According to PBE, ReBeB [Pnma] has a mass per unit volume of 12.40 g cm⁻³, a decomposition energy (negative if stable) of 73 meV atom⁻¹, a cohesive energy (E_coh) of 6.27 eV per atom and an electronic DOS g(EF) of 0.10 per eV per atom. At the PBEsol level, trigonal titanium oxyfluoride (TiOF2) [P3121] shows a calculated minimum direct band gap of 3.02 eV. At the r2SCAN level, NpSe2 [Cmcm] shows an E_f of -1.68 eV per atom. According to r2SCAN, GdMnAu2 [R-3m] has an E_f of -0.61 eV per atom. At the r2SCAN+U level, monoclinic Ba1 Mn1 O2 [C2/c] shows a net magnetization of 0.00 μ_B/atom. According to r2SCAN+U, orthorhombic Fe4 K1 Mn1 O9 Rb1 [Cmcm] has an average volume per atom of 13.2 Å³/atom. At the r2SCAN+rVV10 level, GeSbI2 [P-3m1] shows an average volume per atom of 35.4 Å³/atom. According to DD-r2SCANH, orthorhombic Al1 Be2 Li1 S4 [Pmn21] has a calculated band-gap energy of 5.78 eV.